Task: estimate the DFT-r2SCAN result for a Fe dopant on a Mn site (Fe$_{\mathrm{Mn}}$) in A-site-ordered perovskite CaCu$_{3}$Mn$_{4}$O$_{12}$ (25% Fe).
Answer: lattice constant a 7.250 Å, mean distance from the doped site to its 6 nearest neighbours 1.974 Å and change in volume per atom 1.456 %

Q: What does rVV10 give for Se$_{10}$Sn$_{3}$Ti$_{2}$ (P$\bar{1}$)?
A: The lattice constant a is 3.778 Å, the lattice constant b is 9.056 Å and the lattice constant c is 11.91 Å.

Q: What does DFT-r2SCAN give for Ge$_{2}$NiTa$_{5}$Zr (Amm2)?
A: The volume is 16.9 Å³ per atom.

Task: estimate the DFT-r2SCAN result for Fe2CoPtB2 (Fmm2) (remark: doubtful).
Answer: volume 9.9 Å³ per atom

Q: What does DFT-HSE06 give for MgPd$_{4}$Sn$_{2}$Y (10$\bar{1}$0) (R$\bar{3}$m) (4.0 Å film) (remark: doubtful: it includes the strain energy of another functional's geometry)?
A: The surface energy is 1.17 J/m².

Task: estimate the MS2 result for Mg substituting for Cu in Cu2GaAlO4 (P-3m1) (25% Mg).
Answer: calculated gap between filled and empty levels 0.000 eV

Task: estimate the DFT-PBEsol result for TiTaNbRh (P4mm).
Answer: elastic constant C13 143.3 GPa, elastic constant C33 294.2 GPa, elastic constant C44 85.26 GPa, Poisson's ratio (Hill average) 0.342, longitudinal speed of sound in a polycrystal 5.158 km/s and transverse speed of sound in a polycrystal 2.529 km/s

Q: What does DFT-r2SCAN give for Be$_{2}$Te$_{3}$Zn (010) (Cc) (6.1 Å film)?
A: The ionization potential is 5.58 eV.